formula	system	method	remark	shortest distance from the molecule's F to an inhibitor's H [Å]	height of the precursor's Mo above the undisturbed layer's top heavy atom [Å]	net Bader charge of the adsorbed molecule [e]
bare TiN(100)	MoF6 adsorbed on a full inhibitor layer of butanethiol (bound by BuSH → C4H9S* + ½ H2; 5.6 per nm²), 1.78 nm² cell	r²SCAN+rVV10	its electronic state is in doubt; the adsorbed precursor is ionized, so this holds only at about one per cell; the reference layer relaxed to a lower form	2.33	2.8	-0.53